Computed values

Crystal & Symmetry & Case & Functional & Result \\
\hline
Ni$_{2}$CuGa & P4/mmm & on the lattice of Ni2CuSn & r²SCAN & calculated bandgap 0.0 eV \\
W$_{2}$IrPt & Pmmm & - & PBEsol & density of states within about 0.2 eV of the Fermi energy 0.553 states/eV per atom; Fermi velocity averaged over the Fermi surface 4.932 10⁵ m/s; modulus of rigidity (Hill average) 191.6 GPa; VRH-averaged elastic modulus E 484.9 GPa; Poisson's ratio (Hill) 0.266; isotropic aggregate V$_{P}$ 5.345 km/s \\